With r2SCAN+rVV10, we obtain for ZnIn2GeP4 [I-42m] an E$_{f}$ of -0.29 eV per atom.
With HSE06+D3, we obtain for Bi4Te5S [Cm] an E$_{f}$ of -0.26 eV per atom.
With r2SCAN+rVV10, we obtain for orthorhombic Sr$_{3}$AlAs$_{3}$ [Cmce, no. 64] an E$_{f}$ of -1.28 eV per atom.
Calculations on monoclinic Hg$_{3}$ZrSe$_{2}$Cl$_{6}$ [P2$_{1}$/c, no. 14] with r2SCAN+rVV10 yield an E$_{f}$ of -1.28 eV per atom.